{"formula": "gas-phase conversion of ZrCl₄ to Zr(CH₃S)Cl₃ via protonolysis by CH₃SH with release of HCl", "xc": "ωB97X-D3(BJ)", "Zr-S bond length in the first product (bond formed by the reaction) [Å]": 2.37, "Mayer bond order of the first product's new zirconium–sulfur bond": 1.19, "Hirshfeld atomic charge of zirconium in product 1 [e]": 0.56, "length of the new hydrogen–chlorine bond in the second reaction product [Å]": 1.28, "H-Cl Mayer BO (bond formed, product 2)": 0.99}